| formula | system | functional | remark | dissociation energy at 0 K [eV] |
|---|---|---|---|---|
| gas-phase dissociation Ge(dmamp)2⁻ (rearranged) → Ge(dmamp) + dmamp⁻ | dmamp: 1-dimethylamino-2-methyl-2-propoxo | ωB97M-V//ωB97X-D3(BJ) | not checked against measurements; the ion is at best metastable | 1.66 |
| gas-phase dissociation RhCp(CO)(OH2)⁺ → RhCp(CO)⁺ + H2O | - | ωB97M-V//ωB97X-D3(BJ) | not checked against measurements | 1.26 |
| the gas-phase dissociation TiOI2⁺ (rearranged) → TiOI⁺ + I | - | ωB97M-V//ωB97X-D3(BJ) | not checked against measurements; includes a large, rough spin-orbit shift | 1.48 |
| gas-phase fragmentation [RhCl(PF₃)₂]⁺ → [RhCl(PF₃)]⁺ + PF₃ | - | ωB97M-V//ωB97X-D3(BJ) | not checked against measurements | 1.64 |
| the gas-phase dissociation HfCp(NH2)3⁺ → Hf(NH2)3 + Cp⁺ | - | ωB97M-V//ωB97X-D3(BJ) | not checked against measurements | 4.81 |
| gas-phase dissociation ZrCl(NMe2)2⁻ → Zr(NMe2)2⁻ + Cl | - | ωB97M-V//ωB97X-D3(BJ) | not checked against measurements | 5.50 |
| gas-phase dissociation CF3CF2CH3⁻ (much stretched) → CF3CF2CH2⁻ (much stretched) + H | parent molecule: 1,1,1,2,2-pentafluoropropane | ωB97M-V//ωB97X-D3(BJ) | not checked against measurements; the ion is at best metastable | 1.82 |
| gas-phase reaction GeHF₃⁻ → GeF₃ + H⁻ | - | ωB97M-V//ωB97X-D3(BJ) | not checked against measurements | 3.46 |